DFT results

RPBE on rescaled r2SCAN geometries gives the substitutional-interstitial Mn-O pair (Mn on the Ru site) in elemental ruthenium (Ru) [P6<sub>3</sub>/mmc] (96-site supercell, pair distance 1.77 Å, no shared host neighbors, O coordinated to 3 Ru) (remark: not checked against measurements; the functionals find different magnetic states) an E<sub>bind</sub> (> 0 attractive, < 0 repulsive) of 0.934 eV.